DFT results

1. β-Si3N4(0001) surface terminated with 6.0 NH2 and 6.0 NH per nm², band of the symmetric N-H stretch of weakly hydrogen-bonded NH2 bonded to Hf and Si (the lower in wavenumber of 2 such; one mode per cell) at the reacting site after the step N-HfCl2(NH2)* + NH3 → N-HfCl(NH2)2* + HCl (earlier: HfCl4 binds at N-H and loses Cl as HCl, then NH3 replaces the grafted group's Cl with NH2, releasing HCl), slab model with a cell area of 1.5 nm²: rev-vdW-DF2 (remark: not checked against measurements; the product may have lower forms) infrared intensity I⊥ (per cell, field perpendicular to the surface plane) 24 km/mol
2. hydroxylated m-HfO2(-111) with 2.3 terminal and 2.3 bridging OH groups per nm², band of the bend of OH bonded to two Hf (the higher in wavenumber of 2 such; one mode per cell) at the reacting site before the step O-H* + Ru(EtCp)(dmpd) → O-Ru(EtCp)* + Hdmpd (dmpd = 2,4-dimethylpentadienyl), slab model with a cell area of 1.3 nm²: rev-vdW-DF2 (remark: not checked against measurements) infrared intensity I⊥ (per cell, field perpendicular to the surface plane) 0.2 km/mol
3. hydroxylated α-Al2O3(0001) surface with 15.3 bridging OH groups per nm², band of the O-H stretch of weakly hydrogen-bonded OH bonded to two Al (the higher in wavenumber of 2 such; one mode per cell) at the reacting site before the step O-SiMe3* + AlMe3 → O-AlMe2* + SiMe4 (earlier: SiMe3(NMe2) binds at O-H and loses NMe2 as HNMe2), slab model with a cell area of 1.4 nm²: r2SCAN+rVV10 (remark: not checked against measurements) infrared intensity I⊥ (per cell, field perpendicular to the surface plane) 57 km/mol
4. (101) surface of α-cristobalite SiO2 with 4.9 Q³ silanols/nm², band of the O-H stretch of OH bonded to Hf and Si (one mode per cell) at the reacting site before the step Hf-O-H* + GaMe3 → Hf-O-GaMe2* + CH4 (earlier: HfCl4 binds at O-H and loses Cl as HCl, then H2O replaces the grafted group's Cl with OH, releasing HCl (three times)), slab model with a cell area of 1.6 nm²: PBEsol (remark: not checked against measurements) infrared intensity I⊥ (per cell, field perpendicular to the surface plane) 23 km/mol
5. clean Mo(110), band of the W-C stretch of C bonded to O and W (mixed with the skeletal bend at C bonded to O and W; 2 modes per cell) at the reacting site after the step W(CO)6 → W(CO)5* + CO*, slab model with a cell area of 1.1 nm²: r2SCAN+rVV10 (remark: not checked against measurements; the product may have lower forms) infrared intensity I⊥ (per cell, field perpendicular to the surface plane) 16 km/mol
6. Si(111), with one OH on each top Si atom, band of the bend of OH bonded to Si (mixed with the Si-O stretch of OH bonded to Si; motion of the slab's own bonds; 5 modes per cell) at the reacting site after the step O-H* + HfCl4 → O-HfCl3* + HCl, 1.2 nm² cell: PBEsol (remark: not checked against measurements; an idealized termination; the product may have lower forms; rough, from few k-points) infrared intensity per cell, sum of the two in-plane polarizations 360 km/mol
7. OH-terminated amorphous InGaZnO4 (6.9 OH nm⁻²), band of the O-H stretch of hydrogen-bonded OH bonded to Ga and In (the lower in wavenumber of 2 such; one mode per cell) at the reacting site after the step O-H* + O-WF5* → (O)2WF4* + HF (earlier: WF6 binds at O-H and loses F as HF), slab model with a cell area of 1.2 nm²: PBEsol (remark: not checked against measurements; one small patch, and a learned potential made the glass; the product may have lower forms; rough, from few k-points) infrared intensity per cell, sum of the two in-plane polarizations 2900 km/mol
8. H-passivated Ge(111) surface with one H bonded to each top-layer Ge, band of the torsion of CH3 bonded to N (mixed with the skeletal bend at Hf bonded to Ge and three N; Hf-N stretch of N bonded to two C and Hf; 5 modes per cell) at the reacting site after the step Ge-H* + Hf(NMe2)4 → Ge-Hf(NMe2)3* + HNMe2, slab model with a cell area of 1.2 nm²: PBEsol (remark: not checked against measurements; the product may have lower forms) infrared intensity I⊥ (per cell, field perpendicular to the surface plane) 9.3 km/mol